First-principles data

Compound	Space group	System	Functional	Strain energy per atom [meV atom⁻¹]	Longitudinal stress in uniaxial tension (+) or compression (−) [GPa]
ZnO	P42/mnm	+0.8% uniaxial strain along [001]	PET-OMAD-S (machine-learned potential)	0.289	0.960